DFT results

When Au3La3As4 (space group I-43d) is calculated with MACE-MPA-0 (machine-learned potential), the B0 is 72 GPa.
We ran SevenNet-l3i5 (machine-learned potential) on Fe3Na3GeO8 (space group P2/m) and found that its B0 is 100 GPa.
When ordered CaBr1.5I0.5 (space group P-6m2) is calculated with SevenNet-0 (machine-learned potential), the B0 is 22 GPa.
We ran PBEsol on BaPbP (space group P-6m2) and found that its B0 is 40 GPa.
When ordered In0.75Ga0.25P (space group P-43m) (in the unit cell of In3GaAs4) is calculated with r²SCAN+rVV10, the B0 is 46 GPa.
We ran PBEsol on NiAs-type PtBi (space group P63/mmc) and found that its B0 is 124 GPa.
When Al2Ga5P2As5 (space group R3m) is calculated with PET-MAD-S 1.6+D3(BJ) (machine-learned potential), the B0 is 71 GPa.
We ran MACE-MPA-0 (machine-learned potential) on PbHfSr2O6 (space group Fm-3m) and found that its B0 is 144 GPa.
When Ba3HfPb2O9 (space group P4/mmm) is calculated with MACE-MPA-0 (machine-learned potential), the B0 is 118 GPa.
When AlGa2InO6 (space group Cm) is calculated with PBE, the B0 is 136 GPa.
When Ir (Fm-3m) is measured, the bulk modulus is 370 GPa (polycrystal, 298 K). We ran LDA on iridium (Ir) and found that its B0 is 404 GPa.
When HfSnSi2O8 (space group Pm) is calculated with MACE-MPA-0 (machine-learned potential), the B0 is 223 GPa.